Simulation summary

tetragonal cesium hydrosulfide (CsSH) in I4/m, (211) surface plane, H termination above Cs2S2, H and H, from the bulk band edges / r2SCAN+rVV10 / electron affinity: 0.8 eV
rocksalt niobium nitride, dilute Se solute / r2SCAN (remark: it replaces N) / heat of solution at saturation: 3.21 eV / change of volume: 16.2 Å³ per solute atom
CoPO4 in Pnma / r2SCAN+U / energy above hull: 53 meV/atom / density: 3.82 g/cm³
Li2PdO2 in Immm, Zn on Li's site / r2SCAN with HSE06 band edges (remark: further charges may be stable) / unpaired electrons (charge +1): 0.00 / unpaired electrons (charge 0): 1
tetragonal YCoB in P4/nmm / r2SCAN+rVV10 / formation energy: -0.5 eV per atom
rhombohedral Ba3W2O9 in R-3m, vacancy on the O sublattice, Wyckoff position 18h (0.16, 0.84, 0.56) / r2SCAN with HSE06 band edges (remark: further charges may be stable; By its imaginary polar vibration the perfect crystal would distort at 0 K, and these numbers are for the undistorted form) / transition level above valence band (+2/+1): 3.46 eV / transition level below conduction band (+2/+1): 0.67 eV
ZrSiO4 in I41/amd, vacancy of O next to a vacancy of Si / PBE0 (remark: v_O–v_Si(+2) can rearrange into a lower defect; the host may rearrange around v_O–v_Si(+2); the host may rearrange around v_O–v_Si(+1); v_O–v_Si can rearrange into a lower defect) / transition level above valence band (+2/+1): 1.68 eV
monoclinic boron carbide (B4C) in Cm, H incorporated on the C sublattice, Wyck. 2a, frac. coords. 0.57 0 0.92 / DD-RSH-CAM / zero phonon line (electron capture at charge 0): 2.89 eV / relaxation energy (electron capture at charge 0): 0.60 eV / mean phonon energy (electron capture at charge 0): 86 meV / lower bound on the Huang Rhys factor (electron capture at charge 0): 7.0 / classical barrier to nonradiative capture (electron capture at charge 0): 2.18 eV / emission peak if radiative (electron capture at charge 0): 2.29 eV
EuCuIn4 in Cmcm, (010) surface, ending in 2 In over In / r2SCAN / work function: 4.1 eV
hexagonal lanthanum fluorocarbonate (La(CO3)F) in P-62m, vacancy on the F sublattice / DD-RSH-CAM (remark: The perfect crystal gains by a distortion that a defect or a carrier set off in another calculation, so it is probably unstable at 0 K, and these numbers are for the undistorted form; From another starting structure this defect rearranged the whole cell, so a lower form exists, its energies are upper limits, and its levels may be wrong) / transition level above valence band (+1/0): 6.51 eV / transition level below conduction band (+1/0): 2.72 eV / transition level above valence band (0/-1): 7.46 eV / transition level below conduction band (0/-1): 1.78 eV
triclinic C14H18O12S2Zn(010) in P-1, H (out of H3O) termination above O, H, H2O (out of H3O) and H, from the bulk band edges / r2SCAN+rVV10 / electron affinity: 2.5 eV
orthorhombic LaV2O6(IO3) in Pbcm, F incorporated on the O sublattice, defect at 4d (0.48, 1.0, 0.25), referenced to the host's decomposition phases / r2SCAN with HSE06 band edges / formation energy with Fermi level at valence band top (charge +1): -1.13 eV / formation energy with Fermi level at valence band top (charge 0): 1.87 eV / formation energy with Fermi level at valence band top (charge -1): 4.96 eV
monoclinic K(H2SO4)(HSO4) in P21/c, (011) surface plane, H termination above 2 O and H, from the bulk band edges / r2SCAN / ionization potential: 7.4 eV
monoclinic Sr3Cu3(PO4)4(100) in C2/c, O termination above Sr, from the bulk band edges / r2SCAN / electron affinity: 4.0 eV
monoclinic Cu2MgSiSeS3 in Cm, vacancy on the Se sublattice / r2SCAN with HSE06 band edges / emission width at 300 K (electron capture at charge +2): 0.38 eV
YOF in Pnma, O on F's site / HSE06 / transition level above valence band (0/-1): 1.36 eV / transition level below conduction band (0/-1): 5.29 eV